Nb36Ga17GeC18 [#187]; r²SCAN; formation energy -0.60 eV per atom